Calculated properties

When hexagonal Ga₅NiLu₃ in #189 (geometry optimized at the r²SCAN level) is calculated with LAK, the resistivity–mean free path product for transport along a, constant-λ approximation is 29.0 ×10⁻¹⁶ Ω m², the (ρ₀λ)_c, constant mean free path is 26.6 ×10⁻¹⁶ Ω m² and the resistivity scaling figure of merit ρλ (constant-λ approximation, from orientation-averaged σ) is 28.2 ×10⁻¹⁶ Ω m².